First-principles data

[r2SCAN shifted to the HSE06 gap] AgPtPS2 (space group Cmc2_1, no. 36): long-wavelength refractive index = 3.57, ion-clamped dielectric constant = 12.7, index of refraction n for 589 nm light = 3.91, long-wavelength birefringence = 0.054, birefringence at 589 nm = 0.727, lowest photon energy with direct absorption coefficient α_dir ≥ 1 μm⁻¹ = 1.35 eV
[r2SCAN shifted to the HSE06 gap] Pb4O(BO3)(PO4) (space group P2_1/c, no. 14): long-wavelength refractive index = 2.10, ion-clamped dielectric constant = 4.42, index of refraction n for 589 nm light = 2.17, long-wavelength birefringence = 0.048, birefringence at 589 nm = 0.064, Abbe's number = 22
[r2SCAN+U shifted to the HSE06 gap] MgV8(PO4)12 (space group P1, no. 1): long-wavelength refractive index = 2.04, ion-clamped dielectric constant = 4.17, index of refraction n for 589 nm light = 2.36, long-wavelength birefringence = 0.073, birefringence at 589 nm = 0.216, lowest photon energy with direct absorption coefficient α_dir ≥ 1 μm⁻¹ = 2.14 eV
[r2SCAN+rVV10 shifted to the HSE06 gap] C6H10N4O4 (space group P-1): long-wavelength refractive index = 1.63, ion-clamped dielectric constant = 2.66, index of refraction n for 589 nm light = 1.65, long-wavelength birefringence = 0.320, birefringence at 589 nm = 0.343, Abbe's number = 42
[r2SCAN shifted to the HSE06 gap] Cs2LiH3 (space group Cmcm, no. 63): long-wavelength refractive index = 1.70, ion-clamped dielectric constant = 2.88, index of refraction n for 589 nm light = 1.75, long-wavelength birefringence = 0.010, birefringence at 589 nm = 0.014, Abbe's number = 18
[r2SCAN+rVV10 shifted to the HSE06 gap] RbNaMgTe2 (space group I-4m2): long-wavelength refractive index = 2.20, ion-clamped dielectric constant = 4.82, index of refraction n for 589 nm light = 2.35, long-wavelength birefringence = 0.021, birefringence at 589 nm = 0.041, Abbe's number = 9.2
[r2SCAN+U shifted to the HSE06 gap] Sr4CrTaO8 (space group Cmmm, no. 65): long-wavelength refractive index = 1.98, ion-clamped dielectric constant = 3.92, index of refraction n for 589 nm light = 2.02, long-wavelength birefringence = 0.003, birefringence at 589 nm = 0.001, Abbe's number = 33
[r2SCAN shifted to the HSE06 gap] LiZnAcF6 (space group P312, no. 149): long-wavelength refractive index = 1.48, ion-clamped dielectric constant = 2.20, index of refraction n for 589 nm light = 1.49, long-wavelength birefringence = 0.007, birefringence at 589 nm = 0.007, Abbe's number = 100
[r2SCAN+rVV10 shifted to the HSE06 gap] Sr3InP3 (space group Pnma, no. 62): long-wavelength refractive index = 2.82, ion-clamped dielectric constant = 7.93, index of refraction n for 589 nm light = 3.26, long-wavelength birefringence = 0.024, birefringence at 589 nm = 0.038, lowest photon energy with direct absorption coefficient α_dir ≥ 1 μm⁻¹ = 1.71 eV
[r2SCAN+rVV10 shifted to the HSE06 gap] C8H20Cl3NPd (space group Immm): long-wavelength refractive index = 1.65, ion-clamped dielectric constant = 2.72, index of refraction n for 589 nm light = 1.68, long-wavelength birefringence = 0.148, birefringence at 589 nm = 0.174, Abbe's number = 29
[r2SCAN+rVV10 shifted to the HSE06 gap] MnGeOSe (space group P4/nmm, no. 129): long-wavelength refractive index = 2.93, ion-clamped dielectric constant = 8.58, index of refraction n for 589 nm light = 3.32, long-wavelength birefringence = 0.196, birefringence at 589 nm = 0.258, lowest photon energy with direct absorption coefficient α_dir ≥ 1 μm⁻¹ = 1.49 eV
[r2SCAN+rVV10 shifted to the HSE06 gap] KH2S4 (space group P1, no. 1): long-wavelength refractive index = 2.11, ion-clamped dielectric constant = 4.45, index of refraction n for 589 nm light = 2.29, long-wavelength birefringence = 0.334, birefringence at 589 nm = 0.465, lowest photon energy with direct absorption coefficient α_dir ≥ 1 μm⁻¹ = 2.74 eV
[r2SCAN+rVV10 shifted to the HSE06 gap] SiH2S (space group Pmmn, no. 59): long-wavelength refractive index = 1.89, ion-clamped dielectric constant = 3.57, index of refraction n for 589 nm light = 1.93, long-wavelength birefringence = 0.306, birefringence at 589 nm = 0.334, Abbe's number = 31
[r2SCAN+U shifted to the HSE06 gap] FeZrF6 (space group P-1): long-wavelength refractive index = 1.49, ion-clamped dielectric constant = 2.22, index of refraction n for 589 nm light = 1.51, long-wavelength birefringence = 0.020, birefringence at 589 nm = 0.024, Abbe's number = 49
[r2SCAN shifted to the HSE06 gap] RbLiBi2Mo4O16 (space group C2/c, no. 15): long-wavelength refractive index = 2.20, ion-clamped dielectric constant = 4.82, index of refraction n for 589 nm light = 2.28, long-wavelength birefringence = 0.059, birefringence at 589 nm = 0.074, Abbe's number = 20
[r2SCAN+rVV10 shifted to the HSE06 gap] BaSe3 (space group Pc, no. 7): long-wavelength refractive index = 2.58, ion-clamped dielectric constant = 6.64, index of refraction n for 589 nm light = 2.92, long-wavelength birefringence = 0.491, birefringence at 589 nm = 0.802, lowest photon energy with direct absorption coefficient α_dir ≥ 1 μm⁻¹ = 1.55 eV